I2O5 (space group P21/c); r2SCAN with spin–orbit coupling; valence spin splitting 0.00 meV; valence spin splitting coefficient α 0.00 eV Å; conduction spin splitting 0.00 meV; conduction spin splitting coefficient α 0.00 eV Å
F4 O2 Tl2 U1 (space group C2/m, no. 12); r2SCAN with spin–orbit coupling; valence spin splitting 0.00 meV; valence spin splitting coefficient α 0.00 eV Å; conduction spin splitting 0.00 meV; conduction spin splitting coefficient α 0.00 eV Å
Hg1 S4 Zn3 (space group Pmn21, no. 31); r2SCAN with spin–orbit coupling; valence spin splitting 0.00 meV; valence spin splitting coefficient α 0.05 eV Å; conduction spin splitting 0.00 meV
NbON (space group P1); r2SCAN with spin–orbit coupling; valence spin splitting 2 meV; conduction spin splitting 0.00 meV
K5Tl(CO3)Se3 (space group P-1); r2SCAN with spin–orbit coupling; valence spin splitting 0.00 meV; valence spin splitting coefficient α 0.00 eV Å; conduction spin splitting 0.00 meV; conduction spin splitting coefficient α 0.00 eV Å
Br6 Li2 Pb1 Sn1 (space group R3, no. 146); r2SCAN with spin–orbit coupling; valence spin splitting 64 meV; conduction spin splitting 230 meV
Ce1 Li8 S6 (space group R-3, no. 148); r2SCAN with spin–orbit coupling; valence spin splitting 0.00 meV; valence spin splitting coefficient α 0.00 eV Å; conduction spin splitting 0.00 meV; conduction spin splitting coefficient α 0.00 eV Å
K3Sr2TaO6 (space group C2/m); r2SCAN with spin–orbit coupling; valence spin splitting 0.00 meV; valence spin splitting coefficient α 0.00 eV Å; conduction spin splitting 0.00 meV; conduction spin splitting coefficient α 0.00 eV Å
Ag2 Cs2 S1 Se1 (space group P21/m, no. 11); r2SCAN with spin–orbit coupling; valence spin splitting 0.00 meV; valence spin splitting coefficient α 0.00 eV Å; conduction spin splitting 0.00 meV; conduction spin splitting coefficient α 0.00 eV Å
B2 S5 Tl2 (space group Cmcm, no. 63); r2SCAN with spin–orbit coupling; valence spin splitting 0.00 meV; valence spin splitting coefficient α 0.00 eV Å; conduction spin splitting 0.00 meV; conduction spin splitting coefficient α 0.00 eV Å
Ag2 Ba1 S3 Si1 Te1 (space group P1, no. 1); r2SCAN with spin–orbit coupling; valence spin splitting 2 meV; valence spin splitting coefficient α 0.08 eV Å; conduction spin splitting 0.00 meV; conduction spin splitting coefficient α 0.07 eV Å
BaB2Se4 (space group Cc); r2SCAN with spin–orbit coupling; valence spin splitting 19 meV; valence spin splitting coefficient α 0.21 eV Å; conduction spin splitting 9 meV
Br3 K7 O2 (space group I4/mmm, no. 139); r2SCAN with spin–orbit coupling; valence spin splitting 0.00 meV; valence spin splitting coefficient α 0.00 eV Å; conduction spin splitting 0.00 meV; conduction spin splitting coefficient α 0.00 eV Å
H3 S1 Tl1 (space group Pmc21, no. 26); r2SCAN with spin–orbit coupling; valence spin splitting 0.00 meV; conduction spin splitting 27 meV; conduction spin splitting coefficient α 0.34 eV Å
SrLu2Se4 (space group Pnma); r2SCAN with spin–orbit coupling; valence spin splitting 0.00 meV; valence spin splitting coefficient α 0.00 eV Å; conduction spin splitting 0.00 meV; conduction spin splitting coefficient α 0.00 eV Å
BaSnF6 (space group R-3m); r2SCAN with spin–orbit coupling; valence spin splitting 0.00 meV; valence spin splitting coefficient α 0.00 eV Å; conduction spin splitting 0.00 meV; conduction spin splitting coefficient α 0.00 eV Å
Ag2 Ga2 S3 Te1 (space group C2, no. 5); r2SCAN with spin–orbit coupling; valence spin splitting 16 meV; valence spin splitting coefficient α 0.41 eV Å; conduction spin splitting 3 meV; conduction spin splitting coefficient α 0.27 eV Å
F8 Ra1 Sr3 (space group Pm-3m, no. 221); r2SCAN with spin–orbit coupling; valence spin splitting 0.00 meV; valence spin splitting coefficient α 0.00 eV Å; conduction spin splitting 0.00 meV; conduction spin splitting coefficient α 0.00 eV Å
Au1 Bi1 S2 (space group Pm, no. 6); r2SCAN with spin–orbit coupling; valence spin splitting 130 meV; conduction spin splitting 700 meV
As1 Sb2 Se2 (space group C2/m, no. 12); r2SCAN with spin–orbit coupling; valence spin splitting 0.00 meV; valence spin splitting coefficient α 0.00 eV Å; conduction spin splitting 0.00 meV; conduction spin splitting coefficient α 0.00 eV Å
C16H15N2O3P (space group P-1, no. 2); r2SCAN with spin–orbit coupling; valence spin splitting 0.00 meV; valence spin splitting coefficient α 0.00 eV Å; conduction spin splitting 0.00 meV; conduction spin splitting coefficient α 0.00 eV Å
Ag1 Al1 Se2 (space group P42/m, no. 84); r2SCAN with spin–orbit coupling; valence spin splitting 0.00 meV; valence spin splitting coefficient α 0.00 eV Å; conduction spin splitting 0.00 meV; conduction spin splitting coefficient α 0.00 eV Å
TlIn2GaSe4 (space group I222); r2SCAN with spin–orbit coupling; valence spin splitting 7 meV; valence spin splitting coefficient α 0.14 eV Å; conduction spin splitting 0.00 meV; conduction spin splitting coefficient α 0.29 eV Å
C8H16 (space group P21/c, no. 14); r2SCAN with spin–orbit coupling; valence spin splitting 0.00 meV; valence spin splitting coefficient α 0.00 eV Å; conduction spin splitting 0.00 meV; conduction spin splitting coefficient α 0.00 eV Å
Sr4PdO6 (space group R-3c); r2SCAN with spin–orbit coupling; valence spin splitting 0.00 meV; valence spin splitting coefficient α 0.00 eV Å; conduction spin splitting 0.00 meV; conduction spin splitting coefficient α 0.00 eV Å
Cs2K2CdAs2 (space group R-3m); r2SCAN with spin–orbit coupling; valence spin splitting 0.00 meV; valence spin splitting coefficient α 0.00 eV Å; conduction spin splitting 0.00 meV; conduction spin splitting coefficient α 0.00 eV Å
S2 Se3 (space group Cc, no. 9); r2SCAN with spin–orbit coupling; valence spin splitting 5 meV; valence spin splitting coefficient α 0.16 eV Å; conduction spin splitting 21 meV
Ba2 C1 Cl2 N2 (space group C2/m, no. 12); r2SCAN with spin–orbit coupling; valence spin splitting 0.00 meV; valence spin splitting coefficient α 0.00 eV Å; conduction spin splitting 0.00 meV; conduction spin splitting coefficient α 0.00 eV Å
I4 Pb1 Sn1 (space group C2/m, no. 12); r2SCAN with spin–orbit coupling; valence spin splitting 0.00 meV; valence spin splitting coefficient α 0.00 eV Å; conduction spin splitting 0.00 meV; conduction spin splitting coefficient α 0.00 eV Å
As2 F12 Ra1 (space group P1, no. 1); r2SCAN with spin–orbit coupling; valence spin splitting 4 meV; conduction spin splitting 0.00 meV
O11 Pb9 Ti1 (space group P4, no. 75); r2SCAN with spin–orbit coupling; valence spin splitting 0.00 meV; valence spin splitting coefficient α 0.06 eV Å; conduction spin splitting 13 meV; conduction spin splitting coefficient α 0.31 eV Å
Ga1 O1 P1 Sr1 (space group P63mc, no. 186); r2SCAN with spin–orbit coupling; valence spin splitting 0.00 meV; conduction spin splitting 0.00 meV